{"formula": "splitting of a free LaCl2Br molecule into neutral LaClBr and Cl fragments", "xc": "r²SCAN-D4//ωB97X-D3(BJ)", "remark": "not checked against measurements", "bond dissociation energy at 0 K [eV]": 5.28}
{"formula": "splitting of a free GaHBr molecule into neutral GaH and Br fragments", "xc": "CCSD(T)//ωB97X-D3(BJ)", "remark": "not checked against measurements", "bond dissociation energy at 0 K [eV]": 2.27}
{"formula": "gas-phase dissociation Ge(CH2Ph)Cl3 → GeCl3 + CH2Ph", "xc": "ωB97M-V//ωB97X-D3(BJ)", "remark": "not checked against measurements", "bond dissociation energy at 0 K [eV]": 2.85}
{"formula": "gas-phase dissociation ZnMe(NMe2) → Zn(NMe2) + CH3", "xc": "PBE0-D3(BJ)//ωB97X-D3(BJ)", "remark": "not checked against measurements", "bond dissociation energy at 0 K [eV]": 3.14}
{"formula": "the gas-phase dissociation GaHMe2 → GaHMe + CH3", "xc": "B2GP-PLYP-D3(BJ)//ωB97X-D3(BJ)", "remark": "not checked against measurements", "bond dissociation energy at 0 K [eV]": 3.19}
{"formula": "the gas-phase dissociation SiF2(OEt) → SiF2 + OEt", "xc": "B2GP-PLYP-D3(BJ)//ωB97X-D3(BJ)", "remark": "not checked against measurements; a structure keeps a stray imaginary mode", "bond dissociation energy at 0 K [eV]": 2.92}
{"formula": "the gas-phase dissociation GaH2(OH2) → GaH(OH2) + H", "xc": "CCSD(T)//ωB97X-D3(BJ)", "remark": "not checked against measurements", "bond dissociation energy at 0 K [eV]": 1.77}
{"formula": "gas-phase dissociation nOctSH → CH3CH2CH2CH2CH2CH2CH2CH2 + SH", "case": "parent molecule: 1-octanethiol", "xc": "B2GP-PLYP-D3(BJ)//ωB97X-D3(BJ)", "remark": "not checked against measurements", "bond dissociation energy at 0 K [eV]": 3.06}
{"formula": "splitting of a free CFBr3 molecule into neutral CBr3 and F fragments", "xc": "B2GP-PLYP-D3(BJ)//ωB97X-D3(BJ)", "remark": "not checked against measurements", "bond dissociation energy at 0 K [eV]": 4.32}
{"formula": "the gas-phase dissociation IrOF3 → IrOF2 + F", "xc": "B2GP-PLYP-D3(BJ)//ωB97X-D3(BJ)", "remark": "not checked against measurements", "bond dissociation energy at 0 K [eV]": 2.98}
{"formula": "gas-phase dissociation GeH3Ph → GeH3 + Ph", "xc": "PBE0-D3(BJ)//ωB97X-D3(BJ)", "remark": "not checked against measurements", "bond dissociation energy at 0 K [eV]": 3.62}
{"formula": "gas-phase dissociation BCl(OMe) → B(OMe) + Cl", "xc": "PBE0-D3(BJ)//ωB97X-D3(BJ)", "remark": "not checked against measurements", "bond dissociation energy at 0 K [eV]": 3.41}
{"formula": "the gas-phase dissociation BCl(OtBu) → B(OtBu) + Cl", "xc": "ωB97M-V//ωB97X-D3(BJ)", "remark": "not checked against measurements", "bond dissociation energy at 0 K [eV]": 3.00}
{"formula": "splitting of a free CHClBrI molecule into neutral CHBrI and Cl fragments", "xc": "PBE0-D3(BJ)//ωB97X-D3(BJ)", "remark": "not checked against measurements", "bond dissociation energy at 0 K [eV]": 3.09}
{"formula": "the gas-phase dissociation InMe2 → InMe + CH3", "xc": "B2GP-PLYP-D3(BJ)//ωB97X-D3(BJ)", "remark": "not checked against measurements", "bond dissociation energy at 0 K [eV]": 1.00}
{"formula": "the gas-phase dissociation SiH2(OiPr) → SiH(OiPr) + H", "xc": "CCSD(T)//ωB97X-D3(BJ)", "remark": "not checked against measurements", "bond dissociation energy at 0 K [eV]": 2.27}
{"formula": "splitting of a free ScCl3(OH2) molecule into neutral ScCl2(OH2) and Cl fragments", "xc": "PBE0-D3(BJ)//ωB97X-D3(BJ)", "remark": "not checked against measurements", "bond dissociation energy at 0 K [eV]": 5.14}
{"formula": "gas-phase dissociation nBuOH → nBu + OH", "case": "parent molecule: 1-butanol", "xc": "r²SCAN-D4//ωB97X-D3(BJ)", "remark": "not checked against measurements", "bond dissociation energy at 0 K [eV]": 3.68}
{"formula": "gas-phase dissociation Ir(acac)(cod) → Ir(acac) + cod", "case": "acac: acetylacetonato, cod: 1,5-cyclooctadiene", "xc": "B2GP-PLYP-D3(BJ)//ωB97X-D3(BJ)", "remark": "not checked against measurements", "bond dissociation energy at 0 K [eV]": 5.48}
{"formula": "gas-phase dissociation Si(vinyl)Cl3 → SiCl3 + C2H3", "xc": "PBE0-D3(BJ)//ωB97X-D3(BJ)", "remark": "not checked against measurements", "bond dissociation energy at 0 K [eV]": 4.13}
{"formula": "gas-phase dissociation Sr(allyl)2 → Sr(allyl) + allyl", "xc": "CCSD(T)//ωB97X-D3(BJ)", "remark": "not checked against measurements", "bond dissociation energy at 0 K [eV]": 2.40}
{"formula": "gas-phase AuBr homolysis to Au and Br", "xc": "B2GP-PLYP-D3(BJ)//ωB97X-D3(BJ)", "remark": "not checked against measurements; includes a large, rough spin-orbit shift", "bond dissociation energy at 0 K [eV]": 2.55}
{"formula": "the gas-phase dissociation Zn(allyl)Cl → Zn(allyl) + Cl", "xc": "B2GP-PLYP-D3(BJ)//ωB97X-D3(BJ)", "remark": "not checked against measurements", "bond dissociation energy at 0 K [eV]": 4.49}
{"formula": "removal of CO from gaseous Ru(CO)(PF3) to leave Ru(PF3)", "xc": "r²SCAN-D4//ωB97X-D3(BJ)", "remark": "not checked against measurements; a ground state's spin is unsure", "bond dissociation energy at 0 K [eV]": 2.16}